Calculations on near-interfacial V_O in model 2 of an amorphous SiO2/InGaZnO4 bilayer, both layers amorphous (0.5 Å into the amorphous InGaZnO4 from interface 1, total charge +2, reaction: H in the O vacancy + H on a nearby anion → the vacancy + H2) with HISS + transition-state theory with a kT/h prefactor (remark: one path at one site in one model; an end point may not be fully relaxed; the reactants have a lower arrangement; not checked against measurements) yield an order of magnitude, log10(k/s⁻¹), of the forward rate with zero-point vibrational energy correction at 125 °C of 1.5 and an order of magnitude, log10(k/s⁻¹), of the forward rate with zero-point vibrational energy correction at 400 °C of 6.4. With PBE0-D3(BJ)//ωB97X-D3(BJ), we obtain for the gas-phase dissociation Cu(acac)2 → Cu(acac) + acac (acac: acetylacetonato) (remark: not checked against measurements) a 0 K bond dissociation energy of 3.17 eV. With optB88-vdW//rev-vdW-DF2, we obtain for CH3C(CH)N on Si-terminated hexagonal MoSi2(10-11) (remark: the same calculation in rev-vdW-DF2 missed its lab check) a reaction energy to form it from the gases CH4, NH3 and H2 of 2.13 eV. Calculations on AlH(CH3)2(ads) on NiAl(110) with Al/Ni termination with r2SCAN+rVV10//rev-vdW-DF2 (remark: the same calculation in rev-vdW-DF2 missed its lab check on binding energies) yield a harmonic free energy of adsorption at 10 Pa and 200 °C of -0.80 eV, a harmonic free energy of adsorption at 10 Pa and 300 °C of -0.55 eV and a harmonic free energy of adsorption at 10 Pa and 400 °C of -0.29 eV. With r2SCAN+rVV10, we obtain for the reaction Zr-O + NH3 → Zr-NH2 + H-O of one molecule with one Zr-O bond in ZrO2 (amorphous) (for cleavage of one 2.02 Å bond selected for a low transition-state energy, where the attacked Zr has 6 O neighbors and the departing O has 3 Zr neighbors, with angles of 130° and 132° to the bond at that O) (remark: this method missed its lab check on reaction energies; a learned potential made the glass; other bonds change too; the search is unsure in glasses with a metal; the attacked bond doesn't fully break) a reaction energy relative to the gas-phase molecule and the pristine glass (negative = exothermic) of 0.32 eV. Calculations on the gas-phase reaction e + CuS → Cu⁺ + S + 2e with B2GP-PLYP-D3(BJ)//ωB97X-D3(BJ) (remark: not checked against measurements) yield a thermochemical threshold Eth(0 K) of 10.64 eV. With r²SCAN, we obtain for a Ga atom (bonded to 4 O; 2.84 Å from the defect) at interstitial H (charge -1; as a hydroxyl; nearest metals Ga at 2.3 Å, Zn at 2.3 Å, In at 2.6 Å, Ga at 2.8 Å and Ga at 3.0 Å) in amorphous In-Ga-Zn oxide (In:Ga:Zn = 1:2:1) (remark: such values missed their lab check; a learned potential made the glass; it may ionize in a larger cell; metals trap two of the electrons, and in HSE06 such forms are almost never as stable as charge +1) a C_Q(⁷¹Ga) of -18.0 MHz and an asymmetry ηQ of the quadrupole coupling tensor of 0.46. With r2SCAN-D4/SMD//B3LYP-D4, we obtain for the aqueous cleavage of the Si-H bond of Si(SiH3)(CH3)(OH)-H (a cluster model of silicon with carbon) by water (associative mechanism in pure water, 3 extra explicit H2O, alternative to the lowest-energy path found) (remark: this method missed its lab check) a ΔG‡(25 °C, largest rise from reactants or any earlier minimum) of 103.2 kJ/mol. With rev-vdW-DF2//r2SCAN+rVV10, we obtain for the reaction 2 As (top layer) → As2(g) + a dimer vacancy (desorption of a group V dimer) at the two atoms of one dimer (bare As and bare As) on clean Si(001)-2x1, As top layer (lateral cell area of 2.36 nm²) (remark: not checked against measurements; for the first to leave a perfect terrace; its electronic state is in doubt; no saddle was found) an activation barrier of 6.16 eV. Calculations on interstitial Re in diamond cubic Si [Fd-3m] (net spin 0 μB at charge +1 and 1 μB at charge 0) with r²SCAN (remark: from an extrapolated curve; such barriers missed their lab check, and real ones can be far lower) yield an electron capture barrier Eb (classical, CCD, initial charge state q = +1) of 0.86 eV. Calculations on interstitial P in zinc-blende GaAs [F-43m] (charge +1, no free-carrier scattering, 1e20 defects/cm³) with r2SCAN + T-matrix and Boltzmann transport (remark: this method missed its lab check on dopants that give free carriers; the defect's scattering is probably a little low) yield a lattice thermal conductivity at 300 K with defect scattering from force-constant changes only (defect mass neglected) of 17.3 W/(m K). Calculations on a free-standing (111) film of 3 cation layers cut from rhombohedral (R3) HfO2 (indexed on a 5.1 × 5.1 × 5.1 Å cell, bare, faces named by its polarization as cut) with r2SCAN+rVV10 (remark: not checked against measurements; the film left that phase as it relaxed, and what it became depends on the search) yield a surface excess energy per unit area relative to the parent crystal, averaged over both sides of 1.356 J m-2, a ΔE_tot w.r.t. the bulk P21/c phase of 810.4 meV per cation and a vacuum level offset ΔE_vac (positive polar face minus negative polar face) of 0.00 eV. With r²SCAN, we obtain for a Ge dangling bond (backed by two Ge and one O) with P in place of the Ge near the interface of Al2O3 on Ge(001) (0.2 Å deep in Ge, interface 2, bottom Ge(001)/Al2O3 interface) (remark: one site in one model; shallow levels aren't counted) a single stable charge state over the full range of EF in the Ge gap of 0.00 e. With transition-state theory on r2SCAN+rVV10, we obtain for the reaction O-AlMe(OiPr)* + O3 → O-Al(OiPr)(CH2-OOOH)* (oxidant's insertion; following O-H* + AlMe2(OiPr) → O-AlMe(OiPr)* + CH4; the grafted Al is bonded to one O and one OH of the surface) on OH-terminated α-cristobalite SiO2(101), 4.9 single SiOH/nm² (lateral cell area of 1.63 nm²) (remark: not checked against measurements; one determinant describes ozone poorly) a log10 of the gas-surface reaction rate in s⁻¹ per free site at a reactant gas pressure of 1 Torr and 100 °C of 1.3, a log10 of the gas-surface reaction rate in s⁻¹ per free site at a reactant gas pressure of 1 Torr and 200 °C of 1.4, a log10 of the gas-surface reaction rate in s⁻¹ per free site at a reactant gas pressure of 1 Torr and 300 °C of 1.5, a log10 of the gas-surface reaction rate in s⁻¹ per free site at a reactant gas pressure of 1 Torr and 400 °C of 1.6, a log10(k/s⁻¹) from the adsorbed state at 100 °C of 6.5 and a log10(k/s⁻¹) from the adsorbed state at 200 °C of 7.7. With r2SCAN-D4/SMD//B3LYP-D4, we obtain for the aqueous cleavage of the Si-N bond of Si(NHSiH3)(OSiH3)(OH)-NHSiH3 (a cluster model of silicon oxynitride) by OH⁻ (3 further explicit waters, etchant at 1 mol/L, associative path) (remark: this method missed its lab check; the change with temperature is unreliable; ωB97M-V's Si-N barriers are far below those from measured etch rates) a log10 of the reaction rate per bond in 1/s from the Eyring equation at 80 °C with 1 M etchant of 6.0. With r2SCAN on r2SCAN+rVV10 geometries, we obtain for a B atom (in B2H4; bonded to 4 H and B) of reacted B2H6 (split into B2H4 (on Ir and O) and 2 × H (on Ir)) on Ir(111) with a quarter monolayer of O adsorbed at fcc hollows in a (2×2) pattern (coverage = 0.98/nm2) (remark: other products may be lower) a ground-state Bader charge of B of 1.77 e, a Q_Bader of B (final state, incl. core-hole charge) of -0.22 e and an adsorbate Bader electron gain in the core-hole state (overstates charge transfer) of 0.56. With HSE06 on r2SCAN geometries, we obtain for an O atom (bonded to 2 In and 1 Zn; to 3 In and 1 Zn without the defect; 3.87 Å from the defect) at interstitial H (charge -1; as a hydroxyl; nearest metals Ga at 2.5 Å, Ga at 2.6 Å, Zn at 2.6 Å, In at 2.7 Å and Ga at 2.8 Å) in amorphous InGaZnO4 generated with a cooling rate of 270 K/ps (remark: such values missed their lab check; a learned potential made the glass; it may ionize in a larger cell; metals trap two of the electrons, and in HSE06 such forms are almost never as stable as charge +1; includes a lasting rearrangement of the glass) a ¹⁷O QCC (C_Q) of 4.49 MHz. Calculations on the gas-phase dissociation SiH3(vinyl) → SiH3 + C2H3 with B2GP-PLYP-D3(BJ)//ωB97X-D3(BJ) (remark: not checked against measurements) yield a 0 K bond dissociation energy of 4.06 eV. With r²SCAN, we obtain for vacancy-assisted Mg migration in CuAl2 [I4/mcm] (substitutional on the Al site, paired with an Al vacancy, chemical potentials limited by the elemental phases or spontaneous vacancy formation, competing compounds neglected) (remark: this method missed its lab check; an upper bound; diffusion in real samples may be far faster) an activation energy of diffusion with equilibrium vacancies, Cu-rich of 1.61 eV and an activation energy of diffusion with equilibrium vacancies, Al-rich of 1.85 eV. With transition-state theory on rev-vdW-DF2//r2SCAN+rVV10, we obtain for the reaction O-H* + Ru(acac)3 → O-Ru(acac)2* + Hacac (Ru(acac)3 = tris(acetylacetonato)ruthenium) on (0001) surface of β-Si3N4 with 6.0 OH and 6.0 NH groups per square nanometre (10 Pa gas pressure, 1.50 nm² cell) (remark: this method missed its lab check on sticking probabilities; a lower, reacted state exists; the saddle covers only part of the step; the slab has a lower form) an Arrhenius activation energy of the reaction from the adsorbed state at 250 °C of 1.10 eV, a log10[k(250 °C)/s⁻¹] for the adsorbed precursor state reacting of 1.3, a log10 of the reverse rate constant in s⁻¹ at 250 °C of 4.2 and a decadic logarithm of the reaction probability per incident molecule at 250 °C of -11.9. With optB88-vdW//rev-vdW-DF2, we obtain for the reaction Rh(CH2CHCHCH2)Cp(g) + 18 H2O(g) → Rh(s) + 9 CO2(g) + 47/2 H2(g) (remark: this method missed its lab check, putting depositions too far uphill) an electronic energy of reaction of 5.95 eV, a thermodynamic driving force as ΔG of reaction at 200 °C, each gas at 1 bar of -4.85 eV, a thermodynamic driving force as ΔG of reaction at 300 °C, each gas at 1 bar of -6.26 eV and a thermodynamic driving force as ΔG of reaction at 400 °C, each gas at 1 bar of -7.72 eV. Calculations on Pt at an interstitial site in rock-salt MgO with r2SCAN with HSE06 band edges (remark: a lower state may be missing; a further charge may be stable) yield a lowest value of q among the stable charge states of 0.00 e. With ωB97M-V//ωB97X-D3(BJ), we obtain for dissociative ionization of gas-phase TaOCl3 by electron impact to give TaCl3⁺ + O + 2e⁻ (remark: not checked against measurements) a thermochemical threshold Eth(0 K) of 15.60 eV. With rev-vdW-DF2, we obtain for HCHO/Co(0001) a ΔZPE of adsorption of 0.04 eV, a net atoms-in-molecules (AIM) charge of the adsorbate of -0.63 e, a change in work function due to adsorption of one adsorbate per 0.85 nm² of -0.32 eV and a highest harmonic vibrational frequency of the adsorbate of 2968 1/cm. With r2SCAN+rVV10, we obtain for the 180-degree domain wall on (10-10) in R3c-phase LiNbO3 (X-wall, +1% biaxial strain in the basal plane) (remark: not checked against measurements) a polarization jump across the domain wall of 161.7 μC cm⁻², a dilation across the domain wall of 0 pm and a largest Bloch-like polar displacement in the wall of 0.000 Å. With LAK on r2SCAN geometries, we obtain for an In atom (neighbours O at 2.09, 2.11, 2.16, 2.17 and 2.24 Å; nearest metal In at 3.06 Å; 2.25 Å from the defect) at an O vacancy (charge +1; the missing O was bonded to 4 In; nearest metals In at 2.0 Å, In at 2.3 Å, In at 2.4 Å, In at 2.8 Å and In at 4.0 Å) in a-In2O3 (remark: not checked against measurements; a learned potential made the glass; it may ionize in a larger cell; the isotropic part lacks core polarization; this form is never the stable one in HSE06) an isotropic hyperfine interaction with the indium-115 nucleus of 233 MHz, a ¹¹⁵In hyperfine interaction along the principal axis of weakest coupling of 205 MHz, a principal value of A(¹¹⁵In) with the second-largest magnitude of 209 MHz and a ¹¹⁵In hyperfine interaction along the principal axis of strongest coupling of 285 MHz. Calculations on the gas-phase dissociation GaMe2(CH2Ph) → GaMe(CH2Ph) + CH3 with PBE0-D3(BJ)//ωB97X-D3(BJ) (remark: not checked against measurements) yield a 0 K bond dissociation energy of 3.07 eV. Calculations on LaAlO3 in the hexagonal 4H structure (space group P-62c, zero stress) with r2SCAN+rVV10 (remark: not checked against measurements; the 4H hexagonal cell's phonons weren't tested) yield a shortest cell length of 5.373 Å, a second-largest lattice parameter of 5.373 Å, a longest lattice parameter of 8.891 Å, a unit-cell volume per formula unit (V/Z) of 55.58 Å^3 and a largest deviation of an atom from its ideal position of 0.22 Å. Calculations on the gas-phase dissociative electron attachment e⁻ + ZrCl2(NEtMe) → ZrCl2 + NEtMe⁻ with B2GP-PLYP-D3(BJ)//ωB97X-D3(BJ) (remark: not checked against measurements) yield a thermochemical threshold Eth(0 K) of 3.65 eV. With PBEsol on r2SCAN+rVV10 geometries, we obtain for anatase TiO2 co-doped with 1 Gd substituting for Ti and 1 interstitial H per 8 formula units (lowest-energy config. found, stress σ = 0, s.g. P1, ideal anatase axes a ≤ b) (remark: not checked against measurements) an average Born effective charge of Ti along the a axis of 5.94 e, a mean Born effective charge Z*bb of Ti of 6.23 e, a ⟨Z*cc⟩ of Ti of 5.42 e, an average Born effective charge of Gd along the a axis of 3.72 e, a mean Born effective charge Z*bb of Gd of 4.22 e and a ⟨Z*cc⟩ of Gd of 4.30 e. With LAK on r2SCAN geometries, we obtain for an O atom (bonded to 4 Zn; 3.66 Å from the defect) at an O vacancy holding two H (charge +2; as one H on metal and a hydroxyl; the missing O was bonded to 4 Zn; nearest metals Zn at 2.0 Å, Zn at 2.3 Å, Zn at 2.3 Å, Zn at 2.3 Å and Zn at 3.5 Å) in amorphous In-Ga-Zn-O (In:Ga:Zn = 1:1:4) (remark: such values missed their lab check; a learned potential made the glass) a ¹⁷O QCC (C_Q) of 1.63 MHz. Calculations on an intermediate of the gas-phase ligand exchange B(CH3)3 + BH3 → BH(CH3)2 + BH2CH3 (singlet, with both the old and the new bonds) with PW6B95-D3(BJ)//ωB97X-D3(BJ) (remark: not checked against measurements) yield a relative enthalpy at 298 K (vs. separated reactants) of -84.6 kJ/mol.